Simulation summary

Crystal	Symmetry	System	Theory	Result
Ag3Sn5	Cm	-	DFT (r2SCAN)	mean atomic volume 24 Å³/atom
C6H18AlCl3N2	Pnma	[100] axis strained uniaxially by -1%	B1WC	calculated bandgap 7.3 eV
Hg4SSe2Te	R3m	-	PET-MAD-S 1.6 (machine-learned potential)	lowest zone-center optical phonon frequency (negative if imaginary) 17.36 cm^-1
Hf4ZrTiN4O6	Cm	under 6 GPa	DFT (r2SCAN)	lattice parameter a 10.27 angstrom; b 3.956 angstrom; lattice parameter c 10.35 angstrom; volumetric mass density 7.940 g/cm^3; average nearest-neighbour interatomic distance 2.034 angstrom; shortest N–neighbor distance in the first coordination shell 2.022 angstrom
C14H10N2	P21/c	at 1 GPa	SCAN+rVV10	calculated bandgap 2.6 eV
MoRuIrO6	P-3m1	under 4 GPa	DFT (r2SCAN)	mean atomic volume 10 Å³/atom
LiZrIrSn	P4_2/mmc	-	DFT-PBEsol	mean atomic volume 17 Å³/atom
Ti3VCN	Amm2	-	DFT-PBEsol	density of states within about 0.2 eV of the Fermi energy 0.496 states/eV per atom
La8AsP3Sb4	I4/mmm	-	DFT (r2SCAN)	mean atomic volume 32 Å³/atom
PuTl3	Pm-3m	+1.5% equibiaxial strain in (111)	DFT (LDA)	density of states within about 0.4 eV of the Fermi energy 1.785 states/eV per atom; largest on-site spin moment 5.275 Bohr magnetons; total energy per atom referenced to zero strain 4.330 meV per atom; average in-plane stress (tensile positive) 1.790 GPa
Zn2InSn2	I4/mmm	-	hybrid DFT (HSE06)	density of states within about 0.2 eV of the Fermi energy 0.335 states/eV per atom
U2NiZnSn2	P-6m2	+3% equibiaxial strain in (0001), other strain components zero	DFT-PBEsol	magnetic moment 0.9 μ_B/atom
Nb2Mn3Pt	P6_3/mmc	-	DFT-PBEsol	formation energy per atom -0.3 eV/atom
Au6In2Sn	C2/m	-	BEEF-vdW	formation energy per atom -0.1 eV/atom
La2Dy2Ge2O	I4/mmm	-	hybrid DFT (HSE06)	density of states within about 0.2 eV of the Fermi energy 0.421 states/eV per atom; spin polarisation near the Fermi level -21.91 %; largest on-site spin moment 4.947 Bohr magnetons
VPd6In	P4/mmm	-	MACE-MPA-0 (machine-learned potential)	lowest zone-center optical phonon frequency (negative if imaginary) 93.08 cm^-1